Computed values

GGA-PBE run on MgCdZn2O4 in Pm finished: effective mass of electrons = 0.27 m_0
PBEsol+D3(BJ) run on Al2Zn2O5 in No. 194, at 4 GPa finished: effective mass of electrons = 0.32 m_0
mBJ run on TiPbO2Se in No. 99 (remark: doubtful) finished: effective mass of electrons = 1.03 m_0
GLLB-SC run on InTe, sheet finished: effective mass of electrons = 0.16 m_0
GGA-PBE run on Al8P7N in No. 160 finished: effective mass of electrons = 0.32 m_0
GGA-PBEsol run on TiTeO4 in No. 65 finished: effective mass of electrons = 0.39 m_0
GGA-PBEsol run on ordered Ge0.5Si0.5O2 in No. 14, -1% [001] uniaxial strain finished: effective mass of electrons = 0.35 m_0
revPBE run on InScYN3 in No. 44 finished: effective mass of electrons = 0.40 m_0
DFT-LDA run on TiInScSiO7 in No. 1 finished: effective mass of electrons = 0.89 m_0
GGA-PBE run on Zn2Cd2S3Se in No. 156, at the lattice parameters of Mg2Zn2S3Se finished: effective mass of electrons = 0.14 m_0
RPBE+D3 run on ordered Sn0.5Si0.5O2 in No. 4, at 3 GPa finished: effective mass of electrons = 0.53 m_0
GGA-PBE run on Si3Se2O4 in No. 5 finished: effective mass of electrons = 0.45 m_0